According to HSE06, a vacancy on the Ga sublattice neighboring Si at the Ga position in wurtzite GaN (space group P6₃mc, No. 186) (in its lowest form at each charge) (remark: the spin is unsure; not checked against measurements) has an E(1-/0) - E_VBM of 1.50 eV, a ∂(ε(0/-1) − E_VBM)/∂P of -1 meV/GPa and a d[E_C − ε(0/-1)]/dP of 39 meV/GPa.
According to r2SCAN, a regular Si-Si bond with added H and Cl near the interface of nitrided SiO2 on Si(001) (1.2 Å into the Si from interface 1) (remark: one site in one model; not checked against measurements) has a passivation energy with atoms taken from or released to H₂ and Cl₂ molecules, E_F at mid-gap of Si (negative exothermic) of -1.09 eV and a passivation reaction energy (negative if exothermic) from HCl (Fermi level at mid-gap of Si) of -0.12 eV.
According to PBEsol on rescaled r2SCAN geometries, the Al-Cl pair (Al on Ru's site and Cl off-centre on a vacant Ru site) in Ru (space group P6₃/mmc, No. 194) (96-site supercell) (remark: not checked against measurements; may include binding to the vacancy beside Cl; the interaction reaches far, so further shells and periodic images may matter; only an order of magnitude, with no vibrational entropy) has an equilibrium log₁₀[c_pair/(c_1 c_2)] in dilute solution at 100 °C (c_1 and c_2 for unpaired atoms, all concentrations per host atom) of 4.3 and an equilibrium log₁₀[c_pair/(c_1 c_2)] in dilute solution at 400 °C (c_1 and c_2 for unpaired atoms, all concentrations per host atom) of 2.8.
According to rev-vdW-DF2, a bilayer of GaSe-type Ga2SeTe (Se-Ga-Ga-Te from the bottom) on SnSe2 in AbC CaaC stacking (sites lettered from the bottom, anions in capitals, strained to a common lattice) (remark: not checked against measurements; rough, as the gap is nearly or fully closed) has an electrostatic potential step Δφ across the slab (vacuum above minus below) of 505.7 mV.
According to HSE06 on r2SCAN geometries, an O atom (bonded to 1 In and 3 Zn; 2.70 Å from the defect) at an O vacancy (charge 0; the missing O was bonded to 1 Ga and 3 Zn; nearest metals Zn at 1.5 Å, Ga at 2.2 Å, Zn at 2.4 Å, Zn at 2.6 Å and Ga at 3.1 Å) in amorphous InGaZnO_x (In/Ga/Zn molar ratio 1/3/6) (remark: such values missed their lab check; a learned potential made the glass; it may ionize in a larger cell) has a ¹⁷O quadrupolar coupling constant C_Q of -4.65 MHz.
At the LAK on r2SCAN geometries level, an O atom (bonded to 4 Zn; 2.76 Å from the defect) at an O vacancy with one H 3.5 Å away (charge -1; as H on metal; the missing O was bonded to 1 In and 3 Zn; the metals nearest to the vacant site are In at 1.6 Å, Zn at 1.9 Å, Zn at 2.6 Å, Zn at 2.6 Å and Zn at 3.0 Å) in amorphous In-Zn oxide (In:Zn = 1:5) (remark: such values missed their lab check; a learned potential made the glass; metals trap two of the electrons, and in HSE06 such forms are almost never as stable as charge +1; includes a lasting rearrangement of the glass) shows a ¹⁷O quadrupolar coupling constant C_Q of 1.75 MHz.
According to ωB97M-V//ωB97X-D3(BJ), Sb(N(CH₃)₂)3 + Si₂H₆ → SbH(N(CH₃)₂)2 + CH₃N(CH₃)SiH₂SiH₃ (gas phase) has an Eckart tunneling correction factor for the highest transition state at 100 °C of 1, an Eckart tunneling correction factor for the highest transition state at 200 °C of 1, an Eckart tunneling correction factor for the highest transition state at 300 °C of 1 and an Eckart tunneling correction factor for the highest transition state at 400 °C of 1.
According to HSE06, C at the Se position in ordered Mg₀.₂₅Zn₀.₇₅Se (space group P-43m, No. 215) (an ordered alloy) has a ZPL energy for hole capture by the -2 charge state of 1.90 eV, a d_FC (hole capture, initial charge state -2) of 0.48 eV, a mean phonon energy ħω for hole capture at q = -2 of 38 meV, a Huang–Rhys factor S (lower bound, hole capture, q = -2) of 12.4, a classical barrier height E_b for nonradiative h⁺ capture at q = -2 of 1.06 eV and a PL band maximum ħω_max for radiative capture of a VBM hole in charge state -2 of 1.42 eV.